When an O vacancy near the o-HfO2(100)/a-SiO2 interface (5.0 Å into the amorphous SiO2 from interface 1, total charge 0, reaction: Si-Si + H2O → Si-OH + H-Si) is calculated with HISS (remark: one path at one site in one model; may include a change elsewhere in the stack; the products have a lower arrangement; not checked against measurements), the energy of the final state relative to the neutral site alone and H2O in the gas is -1.35 eV.